Within DFT (r2SCAN), Nb5Pt4Ru (No. 123) is found to have a states at Fermi level with spin-orbit coupling of 0.76 per eV per atom and a cohesive energy with spin-orbit coupling of 6.43 eV/atom.